Calculated properties

1. InGaZnO$_{4}$ in a low-density amorphous state at 5.53 g/cm³, O atom (neighbours In at 2.08 Å (which has 4 O), In at 2.18 Å (5 O), In at 2.28 Å (6 O), In at 2.33 Å (5 O); 2.65 Å from the defect) at an O vacancy (charge +2; the missing O was bonded to 3 In and 1 Ga; nearest metals In at 1.7 Å, Ga at 2.5 Å, In at 2.5 Å, In at 2.6 Å and Zn at 3.0 Å), convolved with a 1 eV broadening function, energies calibrated on the observed peak of ZnO: r2SCAN with half a core hole (remark: such values missed their lab check; a learned potential made the glass; includes a lasting rearrangement of the glass) O K-edge XANES onset energy at σ = 0.25 Mb 531.32 eV, centre of gravity of the oxygen K-edge X-ray absorption spectrum over 528–548 eV 538.15 eV, energy position of peak 1 of 4 in the O K-edge X-ray absorption near-edge structure 532.8 eV, photon energy of O K-edge absorption peak 2 of 4 535.1 eV, energy of the 3rd of 4 peaks in the O K-edge XAS spectrum 537.4 eV, photon energy of the 4th of 4 absorption maxima at the oxygen K edge 546.7 eV